Nb_Hf-doped HfS2 (P-3m1) at 4.17% site fraction, 6.2×10²⁰ Nb/cm³, bulk layered crystal, periodic array of neutral dopants, at the undoped r2SCAN+rVV10 lattice, site symmetry 2/m, no spin-orbit coupling | LAK on r²SCAN+rVV10 geometries (remark: not checked against measurements; another form is close in energy, and other methods may prefer it) | net magnetic moment per dopant 1 Bohr magnetons | Nb local moment 0.65 Bohr magnetons | spin moment on the atoms adjacent to Nb 0.02 Bohr magnetons
hydroxylated (101) face of α-cristobalite SiO2 with 4.9 OH nm⁻² present as single silanols, band of the skeletal bend at N bonded to two C and Hf (mixed with the skeletal bend at Hf bonded to three N and two O; the 2nd highest in wavenumber of 3 such; 2 modes per cell) at the reacting site after the step O-H* + Hf(NEt2)4 → O-Hf(NEt2)3* + HNEt2, A_cell = 1.6 nm² | r²SCAN+rVV10 (remark: the product may have lower forms; less sure, as it couples to atoms that were held) | relative contribution of the named vibration to the band 47 %
Rh(CH2CHCH2)(CO)2 adsorbed on Rh(111) already carrying 9.9 H adatoms per square nanometre, lateral cell area: 1.01 nm² | rev-vdW-DF2 | q_Bader(ads) -0.07 e | work function change upon adsorption, ΔΦ -0.62 eV | wavenumber of the stiffest harmonic adsorbate mode 3126 1/cm
N-terminated rock-salt TaN(111) / MnP-type NiSi(010) junction, stacking from bottom to top, 10:3 coincidence cell, strain ≤ 1.7%, close-packed rows rotated by 7° from one crystal to the next | r²SCAN + Landauer transport (remark: this method missed its lab check on sharp joins of pure metals; an idealized interface; a form of nearly equal energy has another resistance; a layer is distorted or partly rebuilt) | areal resistance 4.88 fΩ m² | average electron reflection probability on incidence from the upper NiSi 70.0 % | specific Landauer conductance (per unit area) 0.1641 ×10¹⁵ S/m²